DFT results

formula & symmetry & case & method & remark & result \\
\hline
AlSnO3 & P-31m & - & DFT-r2SCAN & - & volume 13.8 Å^3/atom \\
Tl6CdBr8 & Fm-3m & - & r2SCAN+rVV10 & - & volume 37.4 Å^3/atom \\
Mo4O11Y4 & Pbam, No. 55 & - & r2SCAN+U & - & calculated density 6.08 g/cm³; ΔE vs. competing phases 107 meV atom⁻¹ \\
Li2O5Si2 & Ccc2, No. 37 & (010) surface & DFT-r2SCAN & - & surface energy per unit area 0.49 J/m² \\
Zr36AuGe17N18 & P-6m2 & - & DFT-r2SCAN & - & shear modulus 80 GPa; E 207 GPa \\
As4CaCo4La & P4/mmm, No. 123 & - & DFT-PBEsol & - & volume 16.2 Å^3/atom \\
AgCu2 & I4/mmm, No. 139 & (001) surface & DFT-r2SCAN & on the first side of (001), next to Ag & activation barrier E_a for H2O(ads) dissociation calculated with the r2SCAN functional 1.39 eV; r²SCAN barrier height E_b for dissociative chemisorption of gaseous H2O 1.14 eV; E_ads(dissociated H2O, adjacent fragments, r2SCAN) 0.60 eV; r2SCAN transition-state energy for H2O dissociation 1.14 eV \\
BiIn2Te & I41/amd, No. 141 & - & r2SCAN+rVV10 & - & total magnetic moment per atom 0.00 μB per atom \\